First-principles data

Compound, Case, Method, Remark, Thermodynamic charge transition level ε(+1/-1) referenced to the In0.5Ga0.5As valence band maximum [eV]
"S added to a Ga dangling bond backed by two As and one O, near the interface between Al2O3 and the cation-terminated (001) face of In0.5Ga0.5As", "0.4 Å into the In0.5Ga0.5As from interface 1, the upper cation-terminated (001) face of In0.5Ga0.5As against Al2O3", r²SCAN, one site in one model; a lower structure may be missing; the passivant also bonds to other atoms; the same calculation in HSE06 missed its lab check, 0.10